Calculated properties

V2Fe [P-3m1]
functional: DFT (LDA)
cell volume per atom: 11.4 Å³ per atom

Au₂CsO₄Rb [Amm2, #38], 3 GPa
functional: WC
calculated smallest valence-to-conduction band gap at the same k-point: 1.959 eV

As₂CdP₂Sn₂Zn [C2, #5], +2% strain applied along the [001] axis
functional: DFT (r2SCAN)
cell length a: 8.352 angstrom
lattice parameter b: 11.65 angstrom
c: 5.978 angstrom
D_calc: 5.100 g/cm3
mean distance to the closest neighbouring atom: 2.482 angstrom
shortest bond length from Sn to its first coordination sphere: 2.540 angstrom

TaNbCSn [P-3m1]
functional: DFT-PBEsol
calculated energy gap: 0.00 eV

hexagonal SeZn, -1% (112̄0) biaxial strain
functional: DD-RSH-CAM
calculated energy gap: 2.94 eV
measured: unstrained SeZn (wurtzite, P63mc): band gap = 2.8 eV (0 K, direct)

Se₃TaTeZr [P3m1, #156], 4 GPa
functional: r2SCAN+rVV10
remark: without LO-TO splitting
top zone-centre optical mode: 277 cm⁻¹

Cs2KMoBr6 [Fm-3m]
functional: OFR2
maximum local spin moment: 2.430 μ_B

AlCdCrF₆ [P312, #149]
functional: DFT-PBEsol
remark: doubtful: it relaxed to a cell whose proportions differ from the given one's by over 8%
net magnetization: 0.33 μB/atom